Calculated properties

formula; case; method; remark; integrated IR absorption intensity per cell, polarised along the surface normal [km/mol]
α-cristobalite SiO2(101) slab bearing 4.9 single silanols (≡Si-OH) per square nanometer of surface; "band of the rock of CH3 bonded to C (mixed with the wag of CH2 bonded to C and Si; one mode per cell) at the reacting site after the step O-H* + Si(nPr)(OMe)3 → O-Si(nPr)(OMe)2* + MeOH, slab model with a cell area of 1.6 nm²"; rev-vdW-DF2; "not checked against measurements; the product may have lower forms"; 0.5